| compound | case | method | remark | Arrhenius activation energy E_a with the adsorbed state as initial state, T = 250 °C [eV] | log10 of the rate constant from the adsorbed state in s⁻¹ at 250 °C | log10 of the back-reaction rate constant in s⁻¹ at 250 °C | log10 γ (γ = reaction probability per collision) at 250 °C |
|---|---|---|---|---|---|---|---|
| SiOCH, modeled as methylated amorphous SiO2 with 2.8 Si-CH3 and 1.4 OH per nm² | reaction O-H* + SnCl4 → O-SnCl3* + HCl, lateral cell area 1.45 nm², under 10 Pa of gas | transition-state theory on rev-vdW-DF2//r2SCAN+rVV10 | this method missed its lab check on sticking probabilities; one patch of a glass that a learned potential made; the slab may have a lower form | 0.58 | 6.9 | 9.5 | -6.8 |